Simulation summary

## Pb (lead), thin film exposing the (0001) face, t ≈ 15 Å, outermost Pb atoms replaced with Sn
DFT-PBEsol results
electron work function: 3.92 eV